Calculated properties

crystal  case  method  remark  result
a free-standing (001) film of 6 cation layers cut from polar orthorhombic (Pca21) HfO2  polar axis c, with 2 × (F⁻ added on the positive face and O replaced by F on the negative face) per 26 Å² cell, faces named by its polarization as cut  PBEsol on r2SCAN+rVV10 geometries  not checked against measurements; the film left that phase as it relaxed, and what it became depends on the search  excess energy per surface area (mean of both faces, relative to the crystal and free HF and H2O at 0 K) -0.151 J/m²; energy relative to the bulk monoclinic (P21/c) phase and free HF and H2O at 0 K 18.7 meV per cation; vacuum level at the polarization's positive face minus that at its negative face 0.00 eV
a-SiO2 with a surface OH coverage of 4.1 per nm²  reaction O-H* + HfCpCl3 → O-Hf(C5H5)Cl2* + HCl (HfCpCl3 = trichloro(cyclopentadienyl)hafnium) at a full inhibitor layer of (dimethylamino)trimethylsilane (bound by SiMe3(NMe2) + H* → SiC3H9* + C2H7N; 2.8 per nm²), less one molecule per cell,, 1.45 nm² cell  r2SCAN+rVV10  not checked against measurements; one patch of a glass that a learned potential made; the slab has a lower form  transition-state energy (relative to the separated reactants) 0.03 eV; activation barrier (from the adsorbed state) 0.78 eV; shift of the transition-state energy by the inhibitor (inhibited less uninhibited surface, each at its best site) 0.44 eV; reaction energy (from the separated reactants to the adsorbed products) -0.21 eV; reaction energy (from the separated reactants to the separated products) 0.08 eV
clean Ir(111) surface  MoCl5 adsorbed, 1.02 nm² cell  rev-vdW-DF2//r2SCAN+rVV10  this method missed its lab check on desorption  molecular adsorption energy (negative if bound) -3.47 eV
4H-CSi  N interstitial neighboring the N interstitial, 4H polytype, charge +1, spin 1/2, about C1 symmetry, nucleus: Si with 2 N at 1.67 to 1.73 Å and 3 C at 1.79 to 2.24 Å, 1.67 Å from the atom with the most spin  r2SCAN on HSE06 geometries  this charge is never the stable one  net spin on the atom (in its Voronoi cell) 0.006 electrons
β-N4Si3  C-for-N substitution, on the N site with 3 Si neighbours at a mean 1.73 Å, net spin 1 μB at charge 0 and 0 μB at charge -1, in a metastable form at charge -1  DD-r2SCAN  such values missed their lab check  vertical emission energy if radiative (electron capture at charge 0) 2.92 eV; vertical photoionization energy (electron release from charge -1) 4.69 eV; vertical emission energy if radiative (hole capture at charge -1) 2.26 eV; vertical photoionization energy (hole release from charge 0) 4.03 eV
amorphous indium gallium zinc oxide with an atomic ratio of In:Ga:Zn = 5:1:3  In atom (bonded to 5 O at 2.05 to 2.33 Å), defect-free, quenched sample 3  r2SCAN  such values missed their lab check, which had only other elements; a learned potential made the glass  quadrupole coupling C_Q of ¹¹⁵In -306 MHz; field-gradient asymmetry η 0.15
(Ca, Zr)-codoped AlN in the rocksalt structure (25% and 25% of cation sites, respectively)  stress-free, one quasi-random Al24Ca12Zr12N48 cell  r2SCAN+rVV10  this method missed its lab check  energy relative to the wurtzite phase 87.3 meV per formula unit
germanium incorporated at one Si lattice site 0.4 Å beneath the TaSi2(10-12) surface (Si-terminated)  -  r2SCAN+rVV10 on rescaled rev-vdW-DF2 geometries  the same calculation in rev-vdW-DF2 missed its lab check on pure metals  substitution energy (Ge taken from solid Ge, Si returned to solid Si) -0.16 eV; segregation energy (from the like site 4.2 Å deep, negative if this site is favored) -0.62 eV